DFT results

SiO2(0001) (α-quartz) bearing 9.7 F nm⁻², etch step (*O)SiF3 + Cl2(g) → *OCl + SiClF3(g) (Cl2 breaking the last Si-O back bond; once the site has reacted with 1 HF), in-plane supercell area: 1.44 nm2 | transition-state theory on ωB97M-V//r2SCAN+rVV10 (remark: r2SCAN+rVV10 missed its lab check on barriers; a lower path may exist) | log10 of the gas-surface reaction rate per open site in s⁻¹ at 1 Torr and 25 °C, gas phase as the initial state -51.1 | log10 of the gas-surface reaction rate per open site in s⁻¹ at 1 Torr and 250 °C, gas phase as the initial state -28.3 | log10 of the gas-surface reaction rate per open site in s⁻¹ at 1 Torr and 600 °C, gas phase as the initial state -16.0 | log10 of the unimolecular rate constant in s⁻¹ at 25 °C, adsorbed state to transition state -44.9 | log10 of the unimolecular rate constant in s⁻¹ at 250 °C, adsorbed state to transition state -20.8